Simulation summary

Compound; Symmetry; System; Method; Remark; Result
AlCu3Ta; Cmcm, #63; -; DFT-r2SCAN; -; cell volume per atom 13 A^3/atom
HgCdMg2Te4; I-4, #82; -; PET-OMat-S (machine-learned potential); -; lowest ω_opt(Γ) (< 0 if imaginary) 31.75 cm-1
AlAuTeSe; P4mm, #99; -; MACE-MPA-0 (machine-learned potential); -; cell volume per atom 23 A^3/atom
AlB2-type niobium diboride; P6/mmm, #191; biaxial ε∥ = +1.2%, (10-10) plane; MACE-MPA-0 (machine-learned potential); -; cell volume per atom 10 A^3/atom
Pb6Sn7Si; R3m, #160; -; DFT-PBEsol; -; cell volume per atom 36 A^3/atom
oxygen; C2/m, #12; external pressure of 6 GPa; PET-OMat-S+D3(BJ) (machine-learned potential); -; cell volume per atom 10 A^3/atom
In2Ce2La; Imm2, #44; [100] axis strained uniaxially by -1.6%; DFT-PBEsol; -; cell volume per atom 29 A^3/atom
HgZnPd12Fe2; I4/mmm, #139; without spin polarization; DFT-PBEsol; -; "unit-cell parameter a 5.437 Å; cell length c 15.43 Å; density 12.05 g/cm3; average nearest-neighbor distance 2.661 Å"
SnMo2ZrSe8; P2/m, #10; external pressure of 2 GPa; r2SCAN+rVV10; -; computed band gap 0.0 eV
C14H24Ge2; C2/m; -; MVS; doubtful; directional harmonic mean hole mass ⟨1/mh*⟩⁻¹ 6.630 m_0
LiUFe4P4; Cmmm; -; optB88-vdW; -; DOS near EF (about ±0.2 eV) 0.717 states/eV per atom
Hf2NbTe6; P-31m; P-31m order with 33% unlike pairs; rev-vdW-DF2; -; computed band gap 0.0 eV